DFT results

r2SCAN predicts that MgNi2H3 in Cmce has a Ni 3d projected DOS at the Fermi level (states/eV per Ni atom) of 0.41 and a H 1s projected DOS at the Fermi level (states/eV per H atom) of 0.047.
r2SCAN+U predicts that double perovskite Dy₂NiMnO₆ has a CBM effective mass of 2.50 m0.
r2SCAN gives Mn₃Ir₅ in No. 65 a B0 of 248 GPa.
r2SCAN predicts that Mg₅AgSn₄ in No. 123 has a DOS at EF with SOC of 0.37 per eV per atom.
r2SCAN predicts that YPdPt₂Si₂ in No. 164 has an average Bader volume of Y of 14.8 Å³, an average Bader volume of Pd of 14.9 Å³, an average Bader volume of Pt of 24.0 Å³ and an average Bader volume of Si of 11.8 Å³.
r2SCAN gives Y₂Mn₂Ge₂C in No. 12 a Ge-site Vzz of 10.6 ×10²¹ V/m², a germanium electric field gradient (EFG) asymmetry parameter of 0.12, a modulus of the germanium nuclear quadrupole coupling e²Qq/h of 50.4 MHz, a highest Ge NQR frequency of 8.39 MHz, a C-site Vzz of -1.97 ×10²¹ V/m² and a carbon electric field gradient (EFG) asymmetry parameter of 0.11.
r2SCAN gives SrCa₃Cu₂O₆ in No. 8 a calculated Eg (direct) of 1.13 eV.
r2SCAN gives SrPd₃Tl₂ in No. 191 a bulk resistivity times mean free path along the axis where the product is largest of 56.5 ×10⁻¹⁶ Ω m².
r2SCAN predicts that BaZn₂ in No. 74 has a modulus of rigidity (G) of 8.7 GPa, a modulus of elasticity of 24.0 GPa, a Poisson's ratio (μ) of 0.37, a theoretical density of 5.76 g cm⁻³, an inverse volume compressibility of 31.0 GPa and an elastic anisotropy (universal index) of 2.0.
r2SCAN+rVV10 gives H2S in Pbcm a modulus of rigidity (G) of 4.4 GPa, a modulus of elasticity of 11.2 GPa, a Poisson's ratio (μ) of 0.28, a theoretical density of 1.34 g cm⁻³, an inverse volume compressibility of 8.4 GPa and an elastic anisotropy (universal index) of 4.6. Experimentally, H2S (phase not stated) has a density of 1.217 g/cm³ (78 K).
r2SCAN gives NbNi15Ge4 in P4/mmm a V/N of 11.2 Å3/atom.
r2SCAN+rVV10 shifted to the HSE06 gap gives BaGdAgSe₃ in No. 63 a calculated energy difference ΔE (absorption onset minus band gap) of 0.44 eV, an absorption threshold for vertical transitions at α = 10 μm⁻¹ of 3.21 eV, a direct absorption coefficient at 589 nm of 0.00 per μm and a theoretical maximum power conversion efficiency of a 0.5 μm thick solar cell from direct absorption of 9.1 %.
r2SCAN gives AlRhO₄ in No. 109 an Al 3p PDOS per atom integrated over occupied states of 0.6, an EF-referenced center of mass of the occupied Al 3p partial DOS of -4.72 eV, a Rh 4d PDOS per atom integrated over occupied states of 6.8, an EF-referenced center of mass of the occupied Rh 4d partial DOS of -3.86 eV, an O 2p PDOS per atom integrated over occupied states of 4.9 and an EF-referenced center of mass of the occupied O 2p partial DOS of -3.58 eV.
r2SCAN predicts that Sc₄RuCu in No. 123 has an absorption cross section per particle volume (C_abs/V) for a small sphere immersed in water, 400 to 700 nm of 21 μm²/μm³ and an absorption cross section per particle volume (C_abs/V) for a small sphere immersed in water, 700 to 1350 nm of 5.5 μm²/μm³.
r2SCAN predicts that Mo₂CrFe₃ in No. 166 has a Mo 4d projected DOS at the Fermi level (states/eV per Mo atom) of 1.39, a Cr 3d projected DOS at the Fermi level (states/eV per Cr atom) of 1.02 and a Fe 3d projected DOS at the Fermi level (states/eV per Fe atom) of 0.86.
r2SCAN+U+rVV10 gives FrFeI₃ in No. 15 a hole effective mass along the b axis of 1.2 m0, a m* of holes at 8° from the normal to (100) of 2.1 m0 and a hole mass 8° off the c-axis of 3.9 m0.